First-principles data

Calculations on AuCdGe8 (space group Cmmm) with RPBE (remark: doubtful) yield a density of states within about 0.2 eV of the Fermi level of 0.406 states/eV per atom. Calculations on ilmenite SnTiO3 with PBEsol yield a lowest optical phonon at the zone centre (negative if imaginary) of 86.99 cm⁻¹.